When amorphous Zn60Sn40 oxide is calculated with r2SCAN+rVV10 (remark: a learned potential made the glass), the density is 6.182 g/cm³, the Young's modulus is 112 GPa, the mean coordination of the cations is 5.00, the mean bond length is 2.032 Å and the formation energy is -1.67 eV/atom.